DFT results

Crystal  Symmetry  expt.  Method  low-frequency dielectric constant
Sr2ScSbO6  C2/m, No. 12  Sr2ScSbO6 (tetragonal): static permittivity = 12.5 (at 1 MHz)  GGA-PBEsol  21.7
ScGaO3  P63/mmc, No. 194  -  r²SCAN  22.9
CdInIO6  P321  -  HSE06+D3  10.6
Ba2CuO2I  Pmmn, No. 59  -  r²SCAN+rVV10  7.7
CaAs2O6  P-31m, No. 162  -  r²SCAN  9.7
cubic perovskite rubidium magnesium hydride  -  -  r²SCAN  8.9
double perovskite barium lutetium tantalate  -  -  r²SCAN  37.9
PbMg2I6  P-3m1, No. 164  -  r²SCAN+rVV10  9.7